Calculated properties

## Cu1 Mg4 Rh1(100) [I422], thickness t = 12.6 Å
PBEsol results
density of states N(E) averaged over approximately EF ± 0.2 eV: 0.446 states/eV per atom

## As2 Cu1 Pd1 Sr2(11-20) [P-6m2], thickness t = 4.2 Å
HSE06 results
remark: doubtful
density of states N(E) averaged over approximately EF ± 0.2 eV: 0.441 states/eV per atom

## Ca1 P1 Ru1, slab cut parallel to the (100) plane, ca. 12 Å thick, in the ordered crystal's own setting
HSE12 results
density of states N(E) averaged over approximately EF ± 0.2 eV: 0.420 states/eV per atom

## Cu2 Ni1 Sc3 [Cmmm]
LDA results
density of states N(E) averaged over approximately EF ± 0.2 eV: 0.737 states/eV per atom

## Bi4 Pd1 Rh1(101) [P4/mmm], thickness t = 3.9 Å
HSE06 results
remark: doubtful: the k-mesh, or the interpolation on it, may be too coarse
density of states N(E) averaged over approximately EF ± 0.2 eV: 0.434 states/eV per atom

## Co1 Cu2 Ni1(11-20) [R-3m], thickness t = 4.9 Å
PBEsol results
density of states N(E) averaged over approximately EF ± 0.2 eV: 1.051 states/eV per atom
near-EF spin polarization: -61.67 %
largest local spin magnetic moment μ_spin: 1.870 μB

## Ba1 Ir2(001) [P4332], thickness t = 5.0 Å
LDA results
density of states N(E) averaged over approximately EF ± 0.2 eV: 0.925 states/eV per atom

## C5 Ta2 Ti3(001) [Immm], thickness t = 7.7 Å
r²SCAN+D3(BJ)-ATM results
density of states N(E) averaged over approximately EF ± 0.2 eV: 0.333 states/eV per atom